Simulation summary

tantalum digermanide (TaGe2) (space group P3_212, no. 153), bismuth-for-germanium substitution (Bi_Ge), 1 in 18 / mBEEF / density of states N(E) averaged over approximately E_F ± 0.4 eV: 0.328 states/eV per atom
Pb4SnS5 (space group C2/m), (110) surface, 7.8 Å film / WC / ionization potential: 4.7 eV
Ca2LaY(110) surface (space group P4mm, no. 99), 10.5 Å film / HSE06 / computed band-gap energy: 0.0 eV
CaRhCu4 (space group F-43m, no. 216), neutral missing rhodium atom (v_Rh), 24-atom cell / optB88-vdW / density of states N(E) averaged over approximately E_F ± 0.4 eV: 0.409 states/eV per atom